* H_i near the SiO2/Si0.75Ge0.25(001) interface, Si0.75Ge0.25 coherently strained to Si, site in a-SiO2 at 5.4 Å from interface no. 1, bound to 1 O in the +1 state and to 1 Si in the -1 state: TASK (remark: one site in one model; its depth differs with its charge; the same calculation in HSE06 missed its lab check) +1/-1 trap level above the Si0.75Ge0.25 valence band edge 0.16 eV